First-principles data

DFT-r2SCAN run on Cd substituting for Al at the Σ9 (221)[1-10] symmetric tilt grain boundary in fcc Al, 80-site bicrystal (narrowest width 5.6 Å, GBs 14 Å apart) with one Cd per 0.48 nm² of GB, stretched normal to the GB plane at 0 K with the lateral cell vectors frozen, strain defined with respect to the clean GB cell's length (remark: not fully relaxed) finished: maximum void radius (center to nearest nucleus) at 21% strain = 3.2 Å, max. lateral slip, neighbouring atoms, 21% strain = 1.3 Å
DFT-r2SCAN run on Σ = 5 (210) symmetric tilt boundary about [001] in fcc copper decorated with substitutional ruthenium, 30-site bicrystal (narrowest width 3.6 Å, GBs 12 Å apart) with one Ru per 0.14 nm² of GB, stretched normal to the GB plane at 0 K with the lateral cell vectors frozen, strain defined with respect to the clean GB cell's length (remark: not fully relaxed) finished: maximum void radius (center to nearest nucleus) at 30% strain = 3.1 Å, max. lateral slip, neighbouring atoms, 30% strain = 0.4 Å